r2SCAN+rVV10 gives bis(ethylcyclopentadienyl)ruthenium adsorbed on a full inhibitor layer of ethanol (bound by EtOH + OH* → C2H5O* + H2O; 3.4 per nm²), less one molecule per cell, on amorphous MoO₃ surface bearing 4.1 OH groups per square nanometer, a model of the native oxide on Mo metal (1.46 nm² cell) (remark: one patch of a glass that a learned potential made; the adsorbed precursor is ionized, so this holds only at about one per cell) a shortest distance from the molecule's Ru to the surface's O of 2.99 Å, an elevation of the precursor's Ru above the highest non-hydrogen atom of the undisturbed layer of -0.9 Å and a net charge of the adsorbed molecule by Bader charge analysis of 0.95 e.